| compound | symmetry | case | functional | remark | smallest-magnitude principal value of the ¹¹⁵In hyperfine tensor [MHz] | principal ¹¹⁵In hyperfine coupling constant of intermediate magnitude [MHz] | A(¹¹⁵In) principal value (largest in magnitude) [MHz] |
|---|---|---|---|---|---|---|---|
| bixbyite In2O3 | Ia-3 | Al on In's site next to Mo on In's site, charge +2, spin 1/2, on the In site with 6 O at a mean 2.18 Å and the In site with 6 O at a mean 2.19 Å, about C1 symmetry, nucleus: In with 6 O at 2.11 to 2.27 Å, 3.34 Å from the atom with the most spin | DFT-HSE06 | the isotropic part lacks core polarization | 215 | 215 | 229 |